ZB indium arsenide, substitutional manganese on the indium site (Mn_{In}), defect charge -1, spin magnetic moment 5 μ_B
functional: DFT (PBEsol)
Mn–As distance to the 4 nearest As neighbors: 2.49 Å